Computed values

Calculations on amorphous SiO2/HfO2 with an oxide layer of 50% Be and 50% Y with DFT (r2SCAN) (remark: a learned potential made the glass) yield a Vth change of -0.148 V, a Δt (thickness added to the stack) of 1.81 Å and a per-cation energy referenced to the corresponding crystalline oxide of 0.121 eV.

With r2SCAN+rVV10, we obtain for the rhombohedral Al2O3(01-12)/BaI2(101) interface a W_sep of 0.491 J/m2, a shortest nearest-neighbour distance across the interface of 2.81 Å and an interface dipole potential step ΔV of -1.65 eV.

Calculations on the TbMg(100)/Ga(001) interface with r2SCAN+rVV10 yield a W_sep of 2.74 J/m2, a shortest nearest-neighbour distance across the interface of 2.83 Å and a contact potential difference Φ(TbMg) − Φ(Ga) of -1.29 eV.

Calculations on the 2D heterostructure WSSe/ZnPS3 with r2SCAN+rVV10 with HSE06 band edges yield a conduction band offset of WSSe with respect to ZnPS3 of 0.0395 eV.